Computed values

[scalar-relativistic LDA] an isolated pair of neutral Re and Ir atoms, lowest electronic state found, relative to the separate atoms (remark: not checked against measurements): two-body interaction energy at 1 Å separation = 288.7 eV
[scalar-relativistic MP2] free pair of neutral tantalum and lead atoms, ΔE = E_pair − ΣE_atom, lowest electronic state identified (remark: not checked against measurements; lacks spin-orbit coupling, which matters here): two-body interaction energy at 1.2 Å separation = 142.9 eV, two-body interaction energy at 1.3 Å separation = 94.11 eV, two-body interaction energy at 1.4 Å separation = 62.08 eV, two-body interaction energy at 1.5 Å separation = 40.85 eV, two-body interaction energy at 1.8 Å separation = 10.29 eV, two-body interaction energy at 2 Å separation = 2.506 eV
[scalar-relativistic LDA] free pair of neutral osmium and thallium atoms, ΔE = E_pair − ΣE_atom, lowest electronic state identified (remark: not checked against measurements): two-body interaction energy at 1 Å separation = 347.0 eV, two-body interaction energy at 1.1 Å separation = 220.1 eV